compound & space group & system & method & remark & result & expt. \\
\hline
In3Ga3P2As4 & P3m1 & neutral In vacancy (next to 1 As and 3 P), 48-atom cell, from the pure elements & PET-OMat-S (machine-learned potential) & - & ΔE$_{f}$ 3.45 eV & - \\
rhombohedral Cd$_{4}$S$_{3}$Te & #160 & As-for-S substitution (As$_{S}$) (site 2 of 3), site fraction 1/12 & SOGGA11 & doubtful: the moment doesn't fit the electron count, so bands are partly filled on this k-mesh & net spin magnetic moment per cell 0.528 μB; maximum local spin moment 0.060 μB & - \\
Ag4Al5 & I4/mmm & (100) surface, 12.8 Å film & DFT-PBEsol & - & density of states within about 0.2 eV of the Fermi energy 0.342 states/eV per atom & - \\
chalcopyrite ZnSnP2 & I-42d & Ni substituting for Sn, 1 in 10 & HSE06+SOC & - & calculated widest gap in the density of states around E$_{F}$ 0.522 eV; net spin magnetic moment per cell 2.004 μB; maximum local spin moment 1.032 μB; highest atom-resolved orbital moment m$_{L}$ in absolute value 0.144 μB & undoped ZnSnP2 (chalcopyrite, I-42d): band gap = 1.6 eV (direct, approximate value) \\
cubic NiTa$_{3}$ & #223 & Hf-for-Ta substitution (Hf$_{Ta}$), site fraction 1/24 & WC & - & density of states within about 0.4 eV of the Fermi energy 0.961 states/eV per atom & - \\
tetragonal Pt$_{9}$YMg$_{2}$ & #123 & Ca-for-Mg substitution (Ca$_{Mg}$), site fraction 1/4 & hybrid DFT (HSE06) & - & ΔE$_{sub}$ 0.25 eV & - \\
X1-LSO & - & Ni-for-Si substitution (Ni$_{Si}$), site fraction 1/4 & PBEsol+U & - & net spin magnetic moment per cell 3.985 μB; maximum local spin moment 2.108 μB & - \\
orthorhombic neptunium diantimonide (NpSb$_{2}$) & #64 & (110) slab, 4.3 Å thick & SOGGA & - & net magnetic moment μ 1.32 μB per atom & - \\
hexagonal AuSrAs & #187 & (11$\bar{2}$0) slab, 8.8 Å thick & MS-B86bl & doubtful: it includes the strain energy of another functional's geometry & surface energy 0.71 J/m2 & - \\
Ag3Cu4 & R3 & Li substituting for Cu (site 1 of 2), 25% Li & DFT (LDA) & - & density of states within about 0.4 eV of the Fermi energy 0.277 states/eV per atom & - \\
tetragonal GaRu$_{3}$Ti$_{2}$ & #123 & - & DFT-PBEsol & - & density of states within about 0.2 eV of the Fermi energy 0.403 states/eV per atom; G$_{VRH}$ 106.0 GPa; polycrystalline Young's modulus (Hill) 276.1 GPa; elastic stiffness coefficient c$_{11}$ 408.2 GPa; elastic stiffness coefficient c$_{12}$ 144.5 GPa; elastic stiffness coefficient c$_{13}$ 147.8 GPa & - \\
rhombohedral GaNiPdBa & #160 & - & DFT-PBEsol & without LO-TO splitting & highest optical phonon frequency at Γ 224 cm⁻¹ & - \\
Sn2WMo2S10 & P1 & Bi substituting for Sn, 1 in 4 & r2SCAN+rVV10 & - & calculated energy gap between occupied and unoccupied states 0.000 eV & - \\
monoclinic gadolinium niobate (GdNbO$_{4}$) & #15 & (110) slab, 14.4 Å thick & DFT-PBEsol & - & maximum local spin moment 6.876 μB & - \\
orthorhombic SnZnSc & #62 & neutral Sn vacancy defect (Vac$_{Sn}$), 24-atom supercell, elemental reference states & hybrid DFT (HSE06) & doubtful: it includes the strain energy of another functional's geometry & ΔE$_{f}$ 1.15 eV & - \\
hexagonal Ti$_{4}$GeC$_{2}$P & #187 & neutral C vacancy defect (Vac$_{C}$), 32-atom supercell, elemental reference states & hybrid DFT (HSE06) & doubtful: it includes the strain energy of another functional's geometry & ΔE$_{f}$ 3.05 eV & - \\
monoclinic RuCo$_{3}$Ni$_{2}$Si$_{4}$ & #10 & - & DFT-PBEsol & - & cell volume per atom 11.8 Å^3/atom & - \\
tetragonal GaCuY$_{2}$ & #123 & (110) slab, 12.1 Å thick & DFT (LDA) & doubtful: it includes the strain energy of another functional's geometry & surface energy 1.23 J/m2 & - \\
tetragonal PtCs$_{2}$F$_{4}$Cl$_{2}$ & #139 & - & hybrid DFT (HSE06) & - & ΔE$_{f}$ -1.96 eV/atom & - \\
rhombohedral SnAlS$_{2}$ & #166 & - & DFT-PBEsol & - & minimum optical phonon frequency ω$_{min}$ at the Γ point (imaginary modes negative) 14.18 cm⁻¹ & - \\
rhombohedral RuY$_{7}$I$_{12}$ & #148 & - & optB88-vdW & - & density of states within about 0.4 eV of the Fermi energy 0.488 states/eV per atom & - \\
SrIr2Zn & R-3m & neutral Ir vacancy, 32-atom cell, from the pure elements & DFT-PBEsol & - & ΔE$_{f}$ 0.80 eV & - \\
tetragonal Al$_{4}$NiPtRu$_{2}$ & #123 & (110) slab, 10.6 Å thick & HSE12 & doubtful & density of states within about 0.2 eV of the Fermi energy 0.255 states/eV per atom & - \\
monoclinic Rh$_{5}$Cr$_{2}$ & #15 & (001) slab, 13.5 Å thick & DFT (r2SCAN) & doubtful & mean nearest-neighbour (NN) spacing 2.563 Å; slab thickness between the outermost nuclei 13.15 Å; shortest nearest-neighbor distance 2.478 Å & - \\